Calculated properties

Sr2Rh2Ga (space group Immm) / r²SCAN / electric field gradient Vzz at Ga 13.0 ×10²¹ V/m² / electric field gradient asymmetry η at the gallium nucleus 0.36 / abs(CQ) for Ga 53.6 MHz / highest NQR transition frequency for Ga 27.4 MHz